Simulation summary

| Crystal | Symmetry | Case | Theory | Remark | Top optical phonon [cm⁻¹] |
|---|---|---|---|---|---|
| LaCoSi | I41md | on the lattice of LaPdSi | MACE-MPA-0 (machine-learned potential) | without LO-TO splitting | 216 |